{"compound": "cubic ordered Mg0.75Hg0.25Te", "space_group": "P-43m, cubic", "method": "r2SCAN+rVV10", "net magnetization [μ_B/atom]": 0.00}
{"compound": "HgZnAs4", "space_group": "Pc", "system": "gap: own, wavelength: 1064, thickness: 500", "method": "r2SCAN with independent particles and HSEsol's gap, where absorption reaches 1 per μm", "photon energy at which the absorption coefficient reaches 1 μm⁻¹ [eV]": 1.35}
{"compound": "ScCr(BO3)2", "space_group": "R-3", "method": "r2SCAN meta-GGA", "proportion of the positive part of the thermal expansion coefficient α at 300 K cancelled by phonons with Grüneisen parameter γ < 0, from the r2SCAN functional [%]": 1, "α_V/3 at 300 K (r2SCAN, full QHA) [ppm/°C]": 4.8}
{"compound": "Lu2ScGaO6", "space_group": "P21/c", "method": "HSE06 hybrid DFT", "calculated minimum direct band gap [eV]": 6.50}
{"compound": "orthorhombic O1 Sn1", "space_group": "Pmn21, orthorhombic", "experimental value": "O1 Sn1 (P4/nmm): formation enthalpy = -280.7 kJ/mol (298 K)", "method": "r2SCAN+rVV10", "formation energy [eV/atom]": -1.33}
{"compound": "orthorhombic Hf1 Sb1 Ta2", "space_group": "Cmcm, orthorhombic", "method": "r2SCAN+rVV10", "D_calc [g/cm³]": 13.95, "decomposition energy (negative if stable) [meV per atom]": -3, "cohesive energy [eV/atom]": 6.88, "total DOS at the Fermi energy [per eV per atom]": 0.46}
{"compound": "orthorhombic Cu1 O5 Pd4", "space_group": "Ama2, orthorhombic", "method": "r2SCAN+U", "calculated minimum direct band gap [eV]": 0.14}
{"compound": "rhombohedral Ag1 Ge1 Te3 Y1(01-15) surface", "space_group": "R3m, rhombohedral", "method": "r2SCAN meta-GGA", "remark": "perhaps lowered by a distortion", "surface formation energy [J/m2]": 0.32}
{"compound": "cubic Ba1 H3 Ni1", "space_group": "Pm-3m, cubic", "method": "r2SCAN meta-GGA", "calculated VBM–CBM gap [eV]": 0.00}
{"compound": "tetragonal Ba1 O4 W1", "space_group": "I41/amd, tetragonal", "method": "r2SCAN meta-GGA", "V/N [A^3/atom]": 19.3}
{"compound": "LuScNi4B4C2", "space_group": "P4/mmm", "system": "spin-orbit: if heavy", "method": "Eliashberg theory (on r2SCAN's linear response, with PBEsol's spin-orbit correction)", "ξ_clean (r²SCAN, incl. spin-orbit coupling correction, if any) [nm]": 11, "r2SCAN Fermi-surface spread of the superconducting gap Δ_k, including any spin-orbit correction [%]": 71, "electron–phonon coupling constant times mean square phonon energy (r2SCAN, including any spin–orbit correction) [meV²]": 1528}
{"compound": "Ba6CeO8", "space_group": "Fm-3m", "method": "r2SCAN meta-GGA", "D_calc [g/cm³]": 5.57, "decomposition energy (negative if stable) [meV per atom]": 21, "cohesive energy [eV/atom]": 5.56}
{"compound": "trigonal C6 Hf1 Ta11", "space_group": "P31m, trigonal", "method": "r2SCAN meta-GGA", "formation energy [eV/atom]": -0.70}
{"compound": "monoclinic B12 Sc5 Ta2", "space_group": "C2/m, monoclinic", "method": "r2SCAN meta-GGA", "frequency of the highest optical mode at q = 0 neglecting LO–TO splitting [cm^-1]": 848, "lowest optic-mode frequency ω_opt,min [cm^-1]": 56, "RMS phonon frequency [cm^-1]": 537}
{"compound": "tetragonal Se2 Si1", "space_group": "I-42d, tetragonal", "experimental value": "Se2 Si1 (phase not stated): band gap = 2.4 eV", "method": "HSE06 hybrid DFT", "calculated VBM–CBM gap [eV]": 3.29}
{"compound": "Gd2TiO5", "space_group": "Pnma", "method": "r2SCAN meta-GGA", "min ω_opt(Γ) [cm^-1]": 72}
{"compound": "tetragonal Al4 Ni1 Zn1(101) surface", "space_group": "P4/mmm, tetragonal", "system": "spin polarisation off", "method": "r2SCAN meta-GGA", "surface formation energy [J/m2]": 1.35}
{"compound": "Ca3YTe4", "space_group": "Cmmm", "method": "r2SCAN+rVV10", "D_calc [g/cm³]": 4.84, "decomposition energy (negative if stable) [meV per atom]": 21, "cohesive energy [eV/atom]": 4.44, "total DOS at the Fermi energy [per eV per atom]": 0.28}
{"compound": "triclinic Ca1 N4 O2 Ta2 Zr1", "space_group": "P1, triclinic", "method": "r2SCAN meta-GGA", "formation energy [eV/atom]": -2.05}
{"compound": "tetragonal K2 Se4 Sn1 Zn1", "space_group": "P4/nbm, tetragonal", "method": "r2SCAN meta-GGA", "V/N [A^3/atom]": 27.5}
{"compound": "cubic O1 Ra3 Sn1", "space_group": "Pm-3m, cubic", "system": "temperature: 300, bands: hse06, doping: 20", "method": "r2SCAN's bands fitted to HSE06's (with spin-orbit coupling)", "signed HSE06+SOC energy gap of the underlying bands (negative = overlap) [eV]": 0.04}
{"compound": "monoclinic Ir2 Ni2 Os1", "space_group": "C2/m, monoclinic", "method": "r2SCAN meta-GGA", "D_calc [g/cm³]": 18.02, "decomposition energy (negative if stable) [meV per atom]": 58, "cohesive energy [eV/atom]": 6.29, "total DOS at the Fermi energy [per eV per atom]": 0.93}
{"compound": "Li2Ti3Pt2AuAl3", "space_group": "Imm2", "method": "HSE06 hybrid DFT", "calculated minimum direct band gap [eV]": 1.40, "calculated band gap including spin-orbit coupling [eV]": 1.37, "D_calc [g/cm³]": 8.12, "decomposition energy (negative if stable) [meV per atom]": 23}
{"compound": "monoclinic Hf1 S1 Se2", "space_group": "P21/m, monoclinic", "system": "carriers: both", "method": "HSE06 hybrid DFT", "minimum vertical separation between the two lowest conduction bands near the CBM (HSE06) [eV]": 0.14, "minimum direct CB1–CB2 splitting near the CBM (HSE06, up to 5 eV) [eV]": 0.14, "minimum effective mass of holes over all directions at the HSE06 level [m₀]": 0.64, "m_h* in the heaviest direction (HSE06) [m₀]": 9.89, "hole density-of-states effective mass (HSE06) [m₀]": 2.92, "assured HSE06 hole DOS effective mass [m₀]": 2.92}
{"compound": "Nb3TeBr3Cl4", "space_group": "P3m1", "method": "DD-r2SCANH with spin-orbit coupling", "calculated VBM–CBM gap [eV]": 1.87}
{"compound": "triclinic S1 Sc1 Se1", "space_group": "P-1, triclinic", "method": "r2SCAN's bands fitted to HSE06's (with spin-orbit coupling)", "SOC-included HSE06 gap of the input bands [eV]": 1.94}
{"compound": "tetragonal Nd1 Se1 Te1", "space_group": "P4/nmm, tetragonal", "method": "r2SCAN+rVV10", "formation energy [eV/atom]": -1.69}
{"compound": "cubic C1 N3 Sc4", "space_group": "Pm-3m, cubic", "method": "r2SCAN meta-GGA", "rigidity modulus [GPa]": 141, "Young's modulus (Y) [GPa]": 341}
{"compound": "tetragonal B2 Ni2 Ta1(103) surface", "space_group": "I4/mmm, tetragonal", "system": "spin polarisation off", "method": "GGA-PBEsol", "surface formation energy [J/m2]": 3.04}
{"compound": "tetragonal As2 Ba1 Cd2", "space_group": "I4/mmm, tetragonal", "method": "HSE06+D3", "formation energy [eV/atom]": -0.73}
{"compound": "TaS", "space_group": "P-6m2", "method": "r2SCAN meta-GGA", "net magnetization [μ_B/atom]": 0.00}
{"compound": "AgRh2Ir3Sb4Te2Se6", "space_group": "P3", "method": "r2SCAN+rVV10", "net magnetization [μ_B/atom]": 0.00}